Computed values

thermal ALD cycle MoO$_2$F$_2$ / purge / CH$_3$CH$_2$OH / purge for Mo on Mo(110), doses: 10 Pa for 2 s then 100 Pa for 10 s, with 5 s purges by a mean-field microkinetic model on rev-vdW-DF2 (worse than guessing on published processes) (remark: this model missed its lab check; saturation is unsure, as dense layers rebuild the surface; no growth of Mo, with solid MoO2 favoured; that may be false, as this functional puts deposition too far uphill) => net number of Mo atoms deposited per unit area per cycle at 300 °C 0.00 atoms/nm², net number of Mo atoms deposited per unit area per cycle at 400 °C 0.00 atoms/nm²